Ti2WCu4Al (010) surface (space group #11), film thickness 6.7 Å; AM05; WF 3.54 eV
EuFe2Si2 (101) surface (space group #139), film thickness 3.6 Å; HSE06; WF 4.98 eV
Ag2In, (001) slab, ~12 Å slab cut parallel to {0001} of the hexagonal parent structure, with Au occupying the outermost In sites; BEEF-vdW; WF 4.84 eV
Y5RuIr4 (space group P4/mmm), (110) surface, 9.6 Å film; LDA; WF 3.49 eV
Co2PdNi2 (110) surface (space group #139), film thickness 3.6 Å; r2SCAN; WF 4.79 eV
MnAlSi (110) surface (space group #107), film thickness 8.5 Å; rVV10; WF 4.53 eV
Sr2MnTeO6 (space group I4/m), (100) surface, 8.4 Å film; r2SCAN (remark: not the ground state); WF 5.11 eV
WPt2Ni2 (100) surface (space group #12), film thickness 9.0 Å; BEEF-vdW; WF 5.21 eV
RhPt3In (space group Cmcm), (001) surface, 5.9 Å film; r2SCAN; WF 5.12 eV
ThCr2Si2-type LaCo2P2 (101) surface, film thickness 7.1 Å; PBEsol; WF 4.26 eV
SrRh2SiAs (100) surface (space group #107), film thickness 4.1 Å; r2SCAN; WF 3.93 eV
Ta2Ge (100) surface (space group #62), film thickness 10.2 Å; r²SCAN+SOC; WF 3.66 eV
AgCu8 (10-11) surface (space group #148), film thickness 7.6 Å; r2SCAN; WF 4.36 eV
Nb6CP2 (110) surface (space group #12), film thickness 6.3 Å; HSEsol; WF 3.72 eV
ZrPd2In, (110) film, about 7 Å thick, with Ga for the outermost In; r2SCAN; WF 4.19 eV
TiAlV2C4 (space group C2/m), (010) surface, 7.4 Å film; HSE06; WF 4.67 eV